First-principles data

PBEsol run on Ag3Au5S4 (R-3m) finished: density = 8.18 g/cm³
r²SCAN+rVV10 run on Ag₂BeBr₄ (I4̄2m, no. 121) finished: density = 4.60 g/cm³, energy above competing phases = 42 meV/atom
r2SCAN run on MgCuGa (Amm2, no. 38) finished: density = 5.63 g/cm³, energy above competing phases = 33 meV/atom, cohesive energy = 2.99 eV/atom, states at Fermi level = 0.26 per eV per atom
r2SCAN run on BaCoMnS₄ (I4̄, no. 82) finished: density = 4.04 g/cm³, energy above competing phases = 98 meV/atom, cohesive energy = 4.25 eV/atom
r2SCAN run on IrPt₂B₂ (R3m, no. 160) finished: density = 16.70 g/cm³, energy above competing phases = 51 meV/atom, cohesive energy = 6.40 eV/atom, states at Fermi level = 0.36 per eV per atom
r2SCAN run on LaMnNi₄ (P6₂22, no. 180) finished: density = 8.04 g/cm³, energy above competing phases = 28 meV/atom, cohesive energy = 4.54 eV/atom, states at Fermi level = 0.57 per eV per atom
PBE run on barium antimonate (P3̄1m, no. 162) finished: density = 5.39 g/cm³, cohesive energy = 4.75 eV/atom
PBE run on SrZnO2 (I-42d) finished: density = 5.16 g/cm³, energy above competing phases = 78 meV/atom, cohesive energy = 4.24 eV/atom
r²SCAN+D4 run on L-antimony(III) oxyfluoride (Pnma, no. 62) finished: density = 5.30 g/cm³, energy above competing phases = -9 meV/atom
r2SCAN run on BaCd(CO3)2 (R-3) finished: density = 4.42 g/cm³, energy above competing phases = 31 meV/atom, cohesive energy = 5.49 eV/atom
PBE run on Cs₄ZrSe₄ (I4̄2m, no. 121) finished: density = 2.78 g/cm³, cohesive energy = 3.46 eV/atom
r2SCAN run on FePdCu (Imm2, no. 44) finished: density = 9.64 g/cm³, energy above competing phases = 49 meV/atom, cohesive energy = 4.28 eV/atom, states at Fermi level = 0.50 per eV per atom
r²SCAN+D4 run on GaSe₄Cl₃ (P1, no. 1) finished: density = 3.31 g/cm³
r²SCAN+U run on K₃U₄O₁₂ (P4/nmm, no. 129) finished: density = 6.73 g/cm³, energy above competing phases = 26 meV/atom
r2SCAN run on K₅Fe₂P₄ (C2, no. 5) finished: density = 2.29 g/cm³, cohesive energy = 2.89 eV/atom
PBE run on PdRuF₈ (Imm2, no. 44) finished: density = 4.13 g/cm³, energy above competing phases = 67 meV/atom, cohesive energy = 3.44 eV/atom
r²SCAN+U run on KAgMnF₇ (R3, no. 146) finished: density = 4.01 g/cm³, energy above competing phases = 146 meV/atom
r2SCAN run on LaMnGeO (P4/nmm, no. 129) finished: density = 6.10 g/cm³, energy above competing phases = 14 meV/atom, cohesive energy = 5.29 eV/atom, states at Fermi level = 0.51 per eV per atom
r2SCAN run on Ba₄Fe₃ZrO₁₂ (P4/mmm, no. 123) finished: density = 6.42 g/cm³, energy above competing phases = 61 meV/atom, cohesive energy = 5.63 eV/atom, states at Fermi level = 0.07 per eV per atom
r2SCAN run on Sc₃BeAl₃Si₂ (P6̄2m, no. 189) finished: density = 3.15 g/cm³, energy above competing phases = 27 meV/atom, cohesive energy = 4.59 eV/atom, states at Fermi level = 0.42 per eV per atom
r2SCAN run on Cs₂KOsO₆ (Fmm2, no. 42) finished: density = 5.25 g/cm³, energy above competing phases = 8 meV/atom, cohesive energy = 4.18 eV/atom
r2SCAN run on Mn₂AlN₄ (Fd3̄m, no. 227) finished: density = 4.77 g/cm³, energy above competing phases = 179 meV/atom, cohesive energy = 4.80 eV/atom, states at Fermi level = 0.05 per eV per atom
r²SCAN+U run on CsFeSi₂O₆ (P1, no. 1) finished: density = 3.52 g/cm³
r2SCAN run on Ta₃Co₂Si₃ (Cmcm, no. 63) finished: density = 11.39 g/cm³, energy above competing phases = 25 meV/atom, cohesive energy = 6.54 eV/atom, states at Fermi level = 0.58 per eV per atom